Computed values

We ran rev-vdW-DF2 on Hf(MeCp)2(NH) adsorbed on Hf/N-terminated HfN(100) (remark: an adsorbate's ring lies on the surface, and has nearly left its metal) and found that its d_Hf–H of the adsorbed species is 2.08 Å, its d_C–H of the adsorbed species is 1.18 Å and its d_Hf–N of the adsorbed species is 2.01 Å.
When an O atom (bonded to 1 In and 2 Ga; 3.85 Å from the defect) at an O vacancy holding two H (charge 0; as two H on metals; the missing O was bonded to 3 Ga; nearest metals Ga at 1.9 Å, Ga at 2.3 Å, Ga at 2.4 Å, Ga at 2.9 Å and Ga at 3.0 Å) in amorphous In-Ga oxide (In:Ga = 1:2) is calculated with HSE06 on r²SCAN geometries (remark: such values missed their lab check; a learned potential made the glass), the electric quadrupole coupling constant C_Q of the O-17 nucleus is 5.37 MHz.